First-principles data

low-density non-crystalline InGaZnO4 (mass density 5.24 g/cm³), O atom (bonded to 1 Ga and 2 Zn; to 1 In, 1 Ga and 1 Zn without the defect; 1.63 Å from the defect) at an O vacancy (charge +2; the missing O was bonded to 1 In, 2 Ga and 1 Zn; nearest metals Ga at 1.9 Å, Ga at 2.0 Å, Zn at 2.1 Å, In at 2.5 Å and Zn at 3.7 Å) / r2SCAN (remark: such values missed their lab check; a learned potential made the glass; includes a lasting rearrangement of the glass) / ¹⁷O quadrupole coupling C_Q (eQV_zz/h) 5.57 MHz / asymmetry parameter of the nuclear quadrupole interaction 0.71